formula	case	functional	remark	formation energy in charge state 0 [eV]	formation energy in charge state -2 [eV]
interstitial O in amorphous Ga-Zn oxide (Ga:Zn = 1:1)	at a site where it rests at charge 0 as a peroxide ion, with O bonded to Ga at 1.91 Å, Zn at 2.00 Å, and O bonded to Ga at 1.89 Å, Zn at 2.32 Å, Fermi level at the conduction band minimum, against ½O2	DFT-HSE06	a learned potential made the glass; not checked against measurements, and a related check on crystals missed; one site in one model	0.94	-2.02